DFT results

Compound  Symmetry  Case  Functional  Result
Yb$_6$O$_6$Se$_2$S  #162  -  PBEsol  average electron effective mass 0.49 m_e
CsGaH$_4$ (100) surface  #62  film thickness 9.9 Å  vdW-DF-cx  electron affinity (EA) 0.9 eV